{"compound": "monoclinic NaScW2O8", "space_group": "C2/c", "method": "hybrid DFT (HSE06)", "calculated least direct gap [eV]": 4.76}
{"compound": "CsHg2AlS4", "space_group": "I-42d", "method": "DFT-PBE", "density [g/cm³]": 4.23, "energy above competing phases [meV/atom]": -15, "cohesive energy [eV/atom]": 2.86}